Calculations on the reactant complex (RC) of the protolysis ScBr<sub>2</sub>F(g) + HF(g) → ScBrF<sub>2</sub>(g) + HBr(g) (calculated as a singlet) with ωB97X-D3(BJ) yield a length of the Sc–Br bond that is cleaved in the reaction of 2.51 angstrom, a Mayer bond order of the Sc–Br bond broken in the reaction of 0.85, a length of the H–F bond that is cleaved in the reaction of 0.97 angstrom, a Mayer bond order of the H–F bond broken in the reaction of 0.82, a Sc–F separation for the bond created by the reaction of 2.20 angstrom and a scandium-fluorine bond order from Mayer analysis for the bond that the reaction forms of 0.29.

With ωB97X-D3(BJ), we obtain for the bimolecular gas-phase exchange Sc(CH<sub>3</sub>)Br<sub>2</sub> + Al(CH<sub>3</sub>)<sub>3</sub> → Sc(CH<sub>3</sub>)<sub>2</sub>Br + Al(CH<sub>3</sub>)<sub>2</sub>Br a length of the first reactant's scandium–bromine bond undergoing reaction of 2.44 angstrom, a Sc–Br Mayer bond order in the first reactant (reacting bond) of 1.04, a Hirshfeld charge q_Sc in reactant 1 of 0.67 e, a r(Al-C) for the reacting bond of reactant 2 of 1.96 angstrom, a Mayer bond index for the Al-C bond that reacts in the second reactant of 1.05 and a net atomic charge of Al in the second reactant from Hirshfeld analysis of 0.59 e.